Simulation summary

- CCHCHCHCC* dissociation into CCHCHCHC* and C* on Rh(100): optB88-vdW//rev-vdW-DF2 (remark: the same calculation in rev-vdW-DF2 missed its lab check) forward barrier Ea,fwd, referenced to the adsorbed reactant 1.13 eV
- 4H-SiC in P63mc, interstitial Ir, 4H polytype, charge +2, spin 1/2, about Cs symmetry, nucleus: Si with 4 C at 1.77 to 2.05 Å and 1 Ir at 2.20 Å, 2.2 Å from the atom with the most spin, mean of 2 alike: hybrid DFT (HSE06) (remark: this charge is never the stable one; sensitive to the k-mesh; the isotropic part lacks core polarization) eigenvalue of A(²⁹Si) closest to zero 6.47 MHz, ²⁹Si A-tensor principal component of second-largest magnitude 6.92 MHz, ²⁹Si principal hyperfine coupling constant of largest magnitude -13.7 MHz